Computed values

Al2O3 (amorphous, 7.2 surface F per nm²), C atom (bonded to H, O and 2 C) of intact adsorbed AlMe2(OiPr), areal coverage of 0.90 per square nanometer
functional: HSE06 ΔSCF on r2SCAN+rVV10 geometries
remark: not checked against measurements; one small patch, and a learned potential made the glass; the surface is metastable, as it has a lower form; a bond of the surface opens
C 1s BE shift from gas-phase DMAI (reference atom: C bonded to H, O and 2 C): 0.89 eV

RuTi (space group Pm-3m), In diffusion via vacancies, substitutional on the Ru site, paired with V_Ru
functional: r²SCAN
remark: not checked against measurements; a structure wasn't relaxed in its final electronic state; an upper bound; activation energies built on it missed their lab check
migration energy for three-dimensional diffusion: 4.26 eV
peak energy of the highest impurity–vacancy exchange step, measured from the most strongly bound impurity–vacancy pair: 1.59 eV

α-cristobalite SiO2(101) with 4.9 single silanols per nm², reaction O-Fe(C5H5)* + H2S → O-Fe(SH)* + CpH (co-reactant's ligand exchange; following O-H* + FeCp2 → O-Fe(C5H5)* + CpH; the grafted Fe is bonded to one O and one OH of the surface), 1.63 nm² cell
functional: transition-state theory on r2SCAN+rVV10
remark: this method missed its lab check on barriers; the products lie above the transition state
log10 r (r in s⁻¹ per free site), from the gas phase at 1 Torr and 100 °C: 2.0
log10 r (r in s⁻¹ per free site), from the gas phase at 1 Torr and 200 °C: 2.0
log10 r (r in s⁻¹ per free site), from the gas phase at 1 Torr and 300 °C: 2.1
log10 r (r in s⁻¹ per free site), from the gas phase at 1 Torr and 400 °C: 2.1
base-10 logarithm of the rate constant (s⁻¹) at 100 °C, with the adsorbed state as the initial state: 6.1
base-10 logarithm of the rate constant (s⁻¹) at 200 °C, with the adsorbed state as the initial state: 7.5

α-BeO, P dopant on a Be site (P_Be), defects of charge +1 at 1×10²⁰ cm⁻³, no scattering by free electrons or holes, mean over crystal directions
functional: r2SCAN + T-matrix and Boltzmann transport
remark: this method missed its lab check on dopants that give free carriers
phonon thermal conductivity at 300 K with the defect's mass mismatch but unchanged force constants: 221 W m⁻¹ K⁻¹

interstitial oxygen close to the interface between Al2O3 and Al0.25Ga0.75N(0001), 3.8 Angstrom into the amorphous Al2O3 layer from interface 1, the Ga-face (0001) Al0.25Ga0.75N/Al2O3 interface, 0 state bonded to 2 Al + 1 O, -2 state bonded to 3 Al
functional: HSE
remark: one site in one model; a metastable level; this method missed its lab check; includes rebonding
trap energy ET − Ev in Al0.25Ga0.75N band-edge reference, vertical transition -1 → -2: 3.78 eV
reorganization energy in the final charge state, q = -1 → -2: 2.38 eV
1D configuration coordinate offset ΔQ, charge states -1/-2: 5.5 amu^½ Å

V_Si near the interface of SiO2 on the 4H polytype of SiC, (11-20) face, 6.8 Å past interface 1 into 4H-SiC, position bonded to 4 carbon atoms
functional: HSE
remark: one site in one model; one charge is only metastable; this method missed its lab check
fixed-geometry -3 → -4 level above the valence-band edge of 4H-SiC: 3.75 eV
reorganization energy in the final charge state, q = -3 → -4: 0.42 eV
fixed-geometry -4 → -3 level above the valence-band edge of 4H-SiC: 2.95 eV
reorganization energy in the final charge state, q = -4 → -3: 0.38 eV
1D configuration coordinate offset ΔQ, charge states -3/-4: 0.9 amu^½ Å

amorphous In-Ga-Zn oxide (In:Ga:Zn = 5:1:6), Zn atom (bonded to 4 O; 2.60 Å from the defect) at interstitial H (charge -1; as a hydroxyl; nearest metals Zn at 2.5 Å, Zn at 2.6 Å, Ga at 2.6 Å, Zn at 2.7 Å and Zn at 3.0 Å)
functional: HSE06 on r2SCAN geometries
remark: such values missed their lab check; a learned potential made the glass; it may ionize in a larger cell; metals trap two of the electrons, and in HSE06 such forms are almost never as stable as charge +1; includes a lasting rearrangement of the glass
C_Q(⁶⁷Zn): 19.8 MHz

hydroxylated wurtzite ZnO(10-10) bearing terminal OH, bridging OH and H2O at 3.0, 3.0 and 3.0 per nm² respectively, surface O atom (bonded to Zn, and to Ti of the adsorbate; 0.1 Å above the adsorbate-free surface's top heavy atom) beside the adsorbed product of the step O-H* + Ti(OiPr)4 → O-Ti(OiPr)3* + iPrOH, areal coverage of 0.75 per square nanometer
functional: HSE06 ΔSCF on r2SCAN+rVV10 geometries
remark: its lab check passed, but had no case like this; the product may have lower forms
O 1s core ionization energy (relative to the vacuum level of the surface with no adsorbate, calibrated using one experimental peak): 534.59 eV
ΔEB(O 1s) relative to the substrate line: -0.36 eV

orthorhombic Hf0.5Zr0.5O2(100) slab supported on non-crystalline SiO2, Hf atom (bonded to 1 N at 2.00 Å and 5 O at 2.00 to 2.31 Å; bonded to the added N; 0.6 Å into the orthorhombic Hf0.5Zr0.5O2 from the interface) at an O vacancy with added N (charge -1; 0.8 Å into the orthorhombic Hf0.5Zr0.5O2 from the interface) in a stack
functional: HSE06 ΔSCF
remark: atoms' shifts narrowly missed their lab check; one small model of the interface; the alloy is an ordered stand-in; the frozen core made Hf's shifts 21% too large in test molecules
EB(Hf 4f, with defect) − EB(Hf 4f, same atom without defect): -1.00 eV

polar o-HfO2 co-doped on the cation sublattice with Mg (3.12%) and Ta (6.25%), zero pressure, single Hf29Ta2MgO64 SQS realization, uniform (no nucleation or domain walls) switching through the tetragonal phase
functional: LDA
remark: not checked against measurements
polarization reversal barrier: 74.5 meV per formula unit
energy difference between the reversed and initial states at fixed dopant positions: -1.5 meV per formula unit
Ps = ΔP/2 along the c axis: 56.8 μC cm⁻²

clean Mo(110), band of the symmetric W-C stretch of C bonded to O and W (mixed with the skeletal bend at C bonded to O and W; one mode per cell) at the reacting site after the step W(CO)6 → W(CO)5* + CO*, 1.1 nm² surface cell
functional: GGA-PBEsol
remark: the product may have lower forms
mean bond distance of the stretching bonds: 2.023 angstrom

CH3OH* → CH2OH* + H* on EtCp-precovered Ir(111) (1.9 EtCp/nm²), supercell area of 1.61 nm²
functional: r2SCAN+rVV10//rev-vdW-DF2
remark: the same calculation in rev-vdW-DF2 missed its lab check on clean surfaces' barriers; any barrier to entering the layer is left out
transition-state energy referenced to the vapour-phase reactant: 0.01 eV

monoclinic ZrO2, O-Ti pair (O_i–Ti_Zr), charge -1, spin 1/2, about C1 symmetry, nucleus: O with 1 O at 2.04 Å and 3 Zr at 2.09 to 2.22 Å, 2.04 Å from the atom with the most spin
functional: r2SCAN on HSE06 geometries
remark: this charge is never the stable one; in a test radical the isotropic part was over 25% off the all-electron value
¹⁷O hyperfine coupling (Axx + Ayy + Azz)/3: -70.6 MHz
¹⁷O anisotropic HFCC A_aniso (A∥ = A_iso + 2A_aniso): -64.9 MHz

amorphous InGaZnO4, In atom (bonded to 5 O; 3.25 Å from the defect) at an O vacancy holding one H (charge -1; as H on metal; the missing O was bonded to 1 Ga and 3 Zn; nearest metals Zn at 1.6 Å, Zn at 1.8 Å, Ga at 1.9 Å, Zn at 2.0 Å and In at 3.4 Å)
functional: r²SCAN
remark: such values missed their lab check, which had only other elements; a learned potential made the glass; metals trap two of the electrons, and in HSE06 such forms are almost never as stable as charge +1
¹¹⁵In nuclear quadrupole coupling constant (C_Q): -228 MHz
EFG tensor asymmetry: 0.72

indium zinc oxide (amorphous, 1 In per 3 Zn), O atom (neighbours Zn at 2.00 Å (which has 4 O), Zn at 2.00 Å (4 O), Zn at 2.09 Å (4 O), In at 2.16 Å (5 O); 3.21 Å from the defect) at an O vacancy (charge 0; the missing O was bonded to 2 In and 2 Zn; nearest metals In at 1.5 Å, In at 2.0 Å, Zn at 2.5 Å, Zn at 2.9 Å and Zn at 3.0 Å)
functional: HSE06 ΔSCF on r2SCAN geometries
remark: not checked against measurements; a learned potential made the glass; includes a lasting rearrangement of the glass
O 1s core-level shift (CLS) from the mean O binding energy in the pristine film: 0.83 eV

(Mg, W) co-doped SrZrO3 perovskite (1 Mg and 1 W on Zr sites per 8 f.u.), most favorable arrangement found, cell and ions relaxed, space group P-1, referred to pseudo-cubic axes a ≤ b ≤ c
functional: LDA
remark: the same calculation in PBEsol on the r2SCAN+rVV10 structure missed its lab check
optical dielectric constant along the a axis: 4.69
bb component of the electronic dielectric tensor: 4.71
high-frequency dielectric constant along c: 4.68

AlH(N(CH3)2)2 adsorbed on Al-terminated D023-ZrAl3(110)
functional: detailed balance with unit sticking on optB88-vdW//rev-vdW-DF2
remark: the same calculation in rev-vdW-DF2 missed its lab check on binding energies
base-10 logarithm of the desorption rate constant in s⁻¹ at 200 °C: -11.6
base-10 logarithm of the desorption rate constant in s⁻¹ at 300 °C: -6.2
base-10 logarithm of the desorption rate constant in s⁻¹ at 400 °C: -2.4

zinc-blende SiGe, H-Ga pair (H_i–Ga_Si), chemically ordered alloy, defect charge -1, total spin 1/2, approximate point group Cs
functional: DD-PBE0 on HSE06 geometries
remark: this charge is never the stable one; probably depends on the cell's size
combined contribution of all gallium atoms to the net spin magnetisation: 0.01 electrons
combined contribution of all germanium atoms to the net spin magnetisation: 0.36 electrons
combined contribution of all hydrogen atoms to the net spin magnetisation: 0.05 electrons
combined contribution of all silicon atoms to the net spin magnetisation: 0.58 electrons

shorted thin-film capacitor of wurtzite-structured Al0.67Sc0.33N(0001) with Ti-terminated TiN(111) as top and bottom electrodes, 8 cation planes thick, ordered alloy with zigzag chains of the rarer cation, rock-salt TiN strained to fit the film, abrupt single-domain model, with Al in place of all the outermost cations at its top interface, polarized away from the top interface
functional: r2SCAN+rVV10
remark: not checked against measurements; the electrode is strained by up to 5.6%
zero-field out-of-plane polarisation of the structure at the film centre, referenced to the layered hexagonal structure: 113.8 μC cm⁻²
electric flux density at the center of the film: 116.9 μC cm⁻²
out-of-plane strain εzz in the middle of the film (vs. bulk at the same in-plane lattice constants): 0.8 %

wurtzite AlN (space group P63mc), Y on Al's site next to a vacancy of Al, charge -1, spin 1, about Cs symmetry, nucleus: Al with 4 N at 1.78 to 1.92 Å, 3.14 Å from the atom with the most spin, mean of 2 alike
functional: DD-PBE0 on HSE06 geometries
e²qQ/h of ²⁷Al: -6.80 MHz
∫(ρ↑ − ρ↓) dV over the atom's Voronoi cell: 0.000 electrons

amorphous Ta4N with one added Y atom, largest interstitial voids as initial sites, relaxed, arithmetic mean over sites
functional: PBEsol on r2SCAN geometries
remark: not checked against measurements; a learned potential made the glass
heat of solution relative to bulk Y: 1.13 eV

the reaction TiCl4* → TiCl3* + Cl* on Si-terminated C54-TiSi2(111) precovered with 17.6 H per nm², 1.36 nm² cell
functional: optB88-vdW//rev-vdW-DF2
remark: the same calculation in rev-vdW-DF2 missed its lab check on clean surfaces' barriers; the layer has a lower arrangement that the search missed; the barrier may be too high, as the path starts above the reactants' lowest state; the surface itself rearranges; the search may have missed a lower arrangement of the layer; may include a further rebuilding of the surface; it binds differently on the clean surface
ΔΔE_TS (covered − clean, each vs. gas phase): 0.84 eV

tetragonal SrTiO3 (space group I4/mcm), Ag on Ti's site, net spin 0 μB at charge +1 and 1 μB at charge 0
functional: HISS
remark: the same atoms are lower as another defect; one charge is never the lowest (negative U); the carrier changes its orbital on the way; depends on the cell's size; may include a distortion of the host itself; such barriers missed their lab check, and real ones can be far lower
Marcus electron-capture barrier, q = +1: 0.56 eV
classical hole capture barrier at charge 0 from the configuration coordinate diagram: 0.00 eV
hole capture barrier from Marcus theory (initial charge state 0): 0.00 eV

aqueous [Rh(C6H5N3)(OH)(H2O)4]²⁺ ion, octahedral, singlet, ligand bound by 1 ring N, protonated at ring N; ligand, in any protonation state: benzotriazole
functional: B3LYP-D4/C-PCM with no outer waters
highest harmonic vibrational frequency: 3782 1/cm